Calculated properties

* bare Ru(0001) versus amorphous HfO2 with 6.7 OH per nm², initial uptake of HfCl4 after the inhibitor diethyl disulfide (100 Pa; a layer with a one-molecule gap in each cell wherever it stays), precursor at 10 Pa: transition-state theory on r2SCAN+rVV10 (no better than guessing on published processes) (remark: this method missed its lab check on sticking probabilities; first steps on ideal surfaces, not a film's selectivity; one patch of a glass that a learned potential made; this approach missed its lab check on selectivity; uptake on HfO2 may be too high; uptake on Ru(0001) is rough) log10 uptake rate on Ru(0001) minus log10 uptake rate on HfO2 at 150 °C 0.0, log10 uptake rate on Ru(0001) minus log10 uptake rate on HfO2 at 250 °C 0.0, log10 uptake rate on Ru(0001) minus log10 uptake rate on HfO2 at 350 °C 0.0